Calculated properties

At the ωB97X-D3(BJ) level, gaseous ScFCl2⁺ (doublet, cation of: dichlorofluoroscandium) shows a zero-point vibrational energy (ZPVE) of 0.121 eV.

At the ωB97X-D3(BJ) level, gaseous InMe2(SMe)⁺ (doublet, cation of: (methanethiolato)dimethylindium) shows a zero-point vibrational energy (ZPVE) of 3.001 eV.

According to ωB97X-D3(BJ), gaseous BH3(PMe3)⁺ (doublet, cation of: trihydrido(trimethylphosphine)boron) has a zero-point vibrational energy (ZPVE) of 3.882 eV.

According to ωB97X-D3(BJ), gaseous GaCl2(NSi2H6)⁻ (doublet, anion of: dichloro(disilylamido)gallium) has a zero-point vibrational energy (ZPVE) of 1.613 eV.

At the ωB97X-D3(BJ) level, gaseous IrCp(CNMe)⁻ (doublet, anion of: (cyclopentadienyl)(methyl isocyanide)iridium) shows a zero-point vibrational energy (ZPVE) of 3.536 eV.

At the ωB97X-D3(BJ) level, gaseous Cu(O2CH)⁺ (doublet, cation of: (formato)copper) shows a zero-point vibrational energy (ZPVE) of 0.636 eV, a min. harmonic vib. freq. of 342 cm-1 and a maximum harmonic wavenumber ν̃_max of 3183 cm-1.

At the ωB97X-D3(BJ) level, gaseous In(O2CH)3 (name: tris(formato)indium) shows a zero-point vibrational energy (ZPVE) of 1.969 eV.

According to ωB97X-D3(BJ), gaseous GeHF2 (name: difluorogermyl radical) has a zero-point vibrational energy (ZPVE) of 0.307 eV.

At the ωB97X-D3(BJ) level, gaseous SbH2(vinyl)⁻ (doublet, anion of: dihydrido(vinyl)antimony) (remark: the ion is at best metastable) shows a zero-point vibrational energy (ZPVE) of 1.383 eV, a min. harmonic vib. freq. of 152 cm-1 and a maximum harmonic wavenumber ν̃_max of 3178 cm-1.

According to ωB97X-D3(BJ), gaseous InCl(OEt)⁻ (singlet, anion of: chloro(ethoxo)indium) has a zero-point vibrational energy (ZPVE) of 1.901 eV.

At the ωB97X-D3(BJ) level, gaseous C2H5Cl⁺ (doublet, cation of: chloroethane) shows a zero-point vibrational energy (ZPVE) of 1.754 eV, a min. harmonic vib. freq. of 206 cm-1 and a maximum harmonic wavenumber ν̃_max of 3232 cm-1.

According to ωB97X-D3(BJ), gaseous TaF4(SMe)⁻ (doublet, anion of: tetrafluoro(methanethiolato)tantalum) has a zero-point vibrational energy (ZPVE) of 1.265 eV.

According to ωB97X-D3(BJ), gaseous YHEt2 (name: diethylhydridoyttrium) has a zero-point vibrational energy (ZPVE) of 3.532 eV.

According to ωB97X-D3(BJ), gaseous B(SiH3)Cl2⁻ (doublet, anion of: dichloro(silyl)borane) has a zero-point vibrational energy (ZPVE) of 0.806 eV, a min. harmonic vib. freq. of 119 cm-1 and a maximum harmonic wavenumber ν̃_max of 2150 cm-1.

At the ωB97X-D3(BJ) level, gaseous Hf(SiH3)(OMe)3⁺ (doublet, cation of: trimethoxo(silyl)hafnium) shows a zero-point vibrational energy (ZPVE) of 4.052 eV.

At the ωB97X-D3(BJ) level, gaseous HfCpCl2⁻ (singlet, anion of: dichloro(cyclopentadienyl)hafnium) (remark: a ground state's spin is unsure) shows a zero-point vibrational energy (ZPVE) of 2.301 eV.